Simulation summary

interfacial Si vacancy (V_Si) at SiO₂/Si(001), model 3, Si side of interface 1, 7.6 Å in, site bound to 4 Si
functional: TASK
remark: one site in one model; one charge is only metastable; the same calculation in HSE06 missed its lab check
transition level above valence band of Si (+2/+1): -0.48 eV
transition level above valence band of Si (+1/0): -0.05 eV

vacant O site near the interface of the HfO₂/SiO₂ stack on the (001) face of Si, a-HfO₂ region, 1.8 Å from interface 3 (second interface of SiO₂ with HfO₂), 3-fold coordinated to Hf
functional: DFT (r2SCAN)
remark: one site in one model; the glass itself may hold the carrier; a lower structure may be missing; the same calculation in HSE06 missed its lab check
transition level above valence band of Si (+2/+1): 0.65 eV

S on Si's site near the interface of Si4O5N2 on Si(001), 2.9 Å into the Si from interface 1
functional: TASK
remark: one site in one model; one charge is only metastable; the same calculation in HSE06 missed its lab check
transition level above valence band of Si (+2/+1): -0.04 eV

interstitial H near the Si₂N₂O/Si(001) interface, 4.5 Å inside a-Si₂N₂O from interface 2, N coordination number 1 (q = +1) and 1 (q = -1)
functional: HISS
remark: one site in one model; one charge is only metastable; its rebonding leaves an atom further out short of a bond; the H stays a proton, with its electrons on the stack's own atoms; its depth differs with its charge; the same calculation in HSE06 missed its lab check
transition level above valence band of Si (+1/-1): 1.92 eV
transition level above valence band of Si (0/-1): -0.46 eV